* ordered Zr2PSe1.5S0.5 in Pm: r2SCAN+D3(BJ) D_calc 5.272 g/cm^3, nearest-neighbor distance averaged over all atoms 2.628 angstrom, lattice parameter a 6.433 angstrom, b-axis length 3.716 angstrom, lattice parameter c 9.413 angstrom, ∠(a, c) of the conventional cell 103.1 °
* ordered MgS0.25Te0.75 in Amm2: HSE06 D_calc 3.468 g/cm^3, nearest-neighbor distance averaged over all atoms 2.632 angstrom, lattice parameter a 4.423 angstrom, b-axis length 8.873 angstrom, lattice parameter c 12.49 angstrom, average of the 4 shortest interatomic distances from the Mg site 2.716 angstrom
* BaAg2SiTeS2Se in Cm: r2SCAN D_calc 5.173 g/cm^3, nearest-neighbor distance averaged over all atoms 2.473 angstrom, lattice parameter a 8.357 angstrom, b-axis length 9.693 angstrom, lattice parameter c 6.574 angstrom, ∠(a, c) of the conventional cell 128.2 °
* MgCN2 in I-42d: r2SCAN D_calc 1.936 g/cm^3, nearest-neighbor distance averaged over all atoms 1.427 angstrom, lattice parameter a 8.896 angstrom, lattice parameter c 5.576 angstrom, minimum Mg–neighbor distance d_min 2.040 angstrom
* Sr4Ir2Pt2C3N in Fmmm: r2SCAN D_calc 8.313 g/cm^3, nearest-neighbor distance averaged over all atoms 2.179 angstrom, lattice parameter a 7.618 angstrom, b-axis length 7.674 angstrom, lattice parameter c 16.06 angstrom, average nearest-neighbor distance around N (CN = 2) 1.931 angstrom
* Pd2Ga2Al in P-3m1: r2SCAN D_calc 7.864 g/cm^3, nearest-neighbor distance averaged over all atoms 2.534 angstrom, lattice parameter a 4.233 angstrom, lattice parameter c 5.162 angstrom, average of the 11 shortest interatomic distances from the Pd site 2.687 angstrom
* Ga3NSbAs in Cc: PBEsol D_calc 5.868 g/cm^3, nearest-neighbor distance averaged over all atoms 2.163 angstrom, lattice parameter a 6.588 angstrom, b-axis length 11.59 angstrom, lattice parameter c 6.581 angstrom, ∠(a, c) of the conventional cell 108.9 °
* CaScTaPt2 in I-4m2: r2SCAN D_calc 10.11 g/cm^3, nearest-neighbor distance averaged over all atoms 2.788 angstrom, lattice parameter a 4.520 angstrom, lattice parameter c 10.55 angstrom, average of the 5 shortest interatomic distances from the Pt site 2.621 angstrom
* ordered SrTe0.2S0.6Se0.2 in Cm: PBEsol D_calc 4.240 g/cm^3, nearest-neighbor distance averaged over all atoms 3.007 angstrom, lattice parameter a 14.38 angstrom, b-axis length 4.340 angstrom, lattice parameter c 10.68 angstrom, ∠(a, c) of the conventional cell 119.5 °
* H2AlCl5 in P1: HSE06+D3 D_calc 1.672 g/cm^3, nearest-neighbor distance averaged over all atoms 1.682 angstrom, lattice parameter a 5.303 angstrom, b-axis length 6.608 angstrom, lattice parameter c 6.740 angstrom, mean first-shell distance at the Cl site 1.875 angstrom
* GaSnO3 in P-31m: r2SCAN D_calc 5.344 g/cm^3, nearest-neighbor distance averaged over all atoms 1.956 angstrom, lattice parameter a 5.261 angstrom, lattice parameter c 6.130 angstrom, average of the 6 shortest interatomic distances from the Sn site 2.065 angstrom
* SrMg2BiSb in Cmcm: HSE06 D_calc 5.145 g/cm^3, nearest-neighbor distance averaged over all atoms 3.046 angstrom, lattice parameter a 6.392 angstrom, b-axis length 14.76 angstrom, lattice parameter c 6.390 angstrom, average nearest-neighbor distance around Bi (CN = 4) 2.949 angstrom
* MgSrNF in R3m: HSE06 D_calc 3.191 g/cm^3, nearest-neighbor distance averaged over all atoms 2.277 angstrom, lattice parameter a 3.547 angstrom, average of the 3 shortest interatomic distances from the Mg site 2.149 angstrom
* ordered Sc2Se0.5S2.5 in Pm: r2SCAN D_calc 3.090 g/cm^3, nearest-neighbor distance averaged over all atoms 2.525 angstrom, lattice parameter a 6.504 angstrom, b-axis length 3.757 angstrom, lattice parameter c 9.459 angstrom, ∠(a, c) of the conventional cell 103.0 °
* MoAuSe4 in P2/m: r2SCAN D_calc 7.203 g/cm^3, nearest-neighbor distance averaged over all atoms 2.528 angstrom, lattice parameter a 5.341 angstrom, b-axis length 3.531 angstrom, lattice parameter c 7.444 angstrom, ∠(a, c) of the conventional cell 91.39 °
* cubic Laves phase NbCr2, -1.6% uniaxial strain parallel to [001]: r2SCAN D_calc 7.936 g/cm^3, nearest-neighbor distance averaged over all atoms 2.566 angstrom, d_min(Nb–first shell) 2.832 angstrom, maximum first-shell Nb–neighbour separation r_max 2.991 angstrom, mean strain normal to the load axis 0.669 % [lab value: unstrained NbCr2 (Fd-3m): density = 7.76 g/cm³]
* Y2Co2RhGe in C2/m: r2SCAN D_calc 8.032 g/cm^3, nearest-neighbor distance averaged over all atoms 2.606 angstrom, lattice parameter a 8.281 angstrom, b-axis length 5.270 angstrom, lattice parameter c 5.171 angstrom, ∠(a, c) of the conventional cell 120.3 °
* V2Sn in I4/mmm: r2SCAN D_calc 7.791 g/cm^3, nearest-neighbor distance averaged over all atoms 2.639 angstrom, lattice parameter a 3.253 angstrom, lattice parameter c 8.888 angstrom, average of the 14 shortest interatomic distances from the Sn site 2.947 angstrom
* CoRh2Pt in I-4m2: r2SCAN D_calc 14.00 g/cm^3, nearest-neighbor distance averaged over all atoms 2.673 angstrom, lattice parameter a 3.819 angstrom, lattice parameter c 7.479 angstrom, average of the 12 shortest interatomic distances from the Co site 2.682 angstrom
* ordered HgSn0.5Ge0.5P2 in I-4: r2SCAN D_calc 6.222 g/cm^3, nearest-neighbor distance averaged over all atoms 2.422 angstrom, lattice parameter a 5.820 angstrom, lattice parameter c 11.29 angstrom, average of the 4 shortest interatomic distances from the Hg site 2.561 angstrom
* SbN in C2/m: rev-vdW-DF2 D_calc 3.535 g/cm^3, nearest-neighbor distance averaged over all atoms 1.992 angstrom, lattice parameter a 7.085 angstrom, b-axis length 4.101 angstrom, ∠(a, c) of the conventional cell 109.5 °, average of the 3 shortest interatomic distances from the Sb site 2.878 angstrom
* CuAgPb2N2O2 in Pm: r2SCAN D_calc 7.474 g/cm^3, nearest-neighbor distance averaged over all atoms 1.985 angstrom, lattice parameter a 5.043 angstrom, b-axis length 3.635 angstrom, lattice parameter c 7.855 angstrom, ∠(a, c) of the conventional cell 94.76 °
* Ni6TaSb in Cmmm: r2SCAN D_calc 11.11 g/cm^3, nearest-neighbor distance averaged over all atoms 2.569 angstrom, lattice parameter a 5.165 angstrom, b-axis length 7.332 angstrom, lattice parameter c 5.170 angstrom, average of the 12 shortest interatomic distances from the Ta site 2.582 angstrom
* Cd2Mn5Te7 in R3m: r2SCAN (remark: not the ground state) D_calc 4.985 g/cm^3, nearest-neighbor distance averaged over all atoms 2.765 angstrom, lattice parameter a 4.550 angstrom, lattice parameter c 77.63 angstrom, average of the 4 shortest interatomic distances from the Mn site 2.765 angstrom
* Ti3Rh in Fm-3m: r2SCAN (remark: not the ground state; doubtful: the cells may be in different spin or electronic states, so their differences needn't come from the stated change) D_calc 6.499 g/cm^3, nearest-neighbor distance averaged over all atoms 2.735 angstrom, lattice parameter a 6.316 angstrom, average of the 8 shortest interatomic distances from the Rh site 2.735 angstrom
* Ta3MoV2C6 in P4mm: r2SCAN D_calc 10.85 g/cm^3, nearest-neighbor distance averaged over all atoms 2.100 angstrom, lattice parameter a 3.091 angstrom, lattice parameter c 13.02 angstrom, average of the 6 shortest interatomic distances from the Mo site 2.182 angstrom
* Rb2NaRhH6 in P-3m1: r2SCAN D_calc 2.820 g/cm^3, nearest-neighbor distance averaged over all atoms 1.979 angstrom, lattice parameter a 6.067 angstrom, lattice parameter c 5.594 angstrom, average nearest-neighbor distance around Rb (CN = 9) 2.999 angstrom
* V3Cu in Cmmm: r2SCAN D_calc 7.040 g/cm^3, nearest-neighbor distance averaged over all atoms 2.485 angstrom, lattice parameter a 3.080 angstrom, b-axis length 3.900 angstrom, lattice parameter c 8.499 angstrom, average of the 8 shortest interatomic distances from the Cu site 2.548 angstrom
* BaFe2O6 in P-31m: r2SCAN (remark: not the ground state) D_calc 4.768 g/cm^3, nearest-neighbor distance averaged over all atoms 1.929 angstrom, lattice parameter a 4.895 angstrom, lattice parameter c 5.790 angstrom, average nearest-neighbor distance around Fe (CN = 6) 1.839 angstrom
* CaAlNi4 in F-43m: r2SCAN D_calc 6.255 g/cm^3, nearest-neighbor distance averaged over all atoms 2.540 angstrom, lattice parameter a 6.843 angstrom, average of the 16 shortest interatomic distances from the Al site 2.866 angstrom
* TaCrMn in Imma: r2SCAN D_calc 11.69 g/cm^3, nearest-neighbor distance averaged over all atoms 2.550 angstrom, lattice parameter a 4.780 angstrom, b-axis length 4.966 angstrom, lattice parameter c 6.892 angstrom, average of the 6 shortest interatomic distances from the Cr site 2.421 angstrom
* Zr4NiCu in I422: r2SCAN D_calc 7.236 g/cm^3, nearest-neighbor distance averaged over all atoms 2.719 angstrom, lattice parameter a 6.575 angstrom, lattice parameter c 5.172 angstrom, average of the 10 shortest interatomic distances from the Cu site 2.746 angstrom